Simulation summary

V8GaC4 (C2/m) was studied in DFT (r2SCAN), where its ΔH_f equals -0.54 eV atom⁻¹.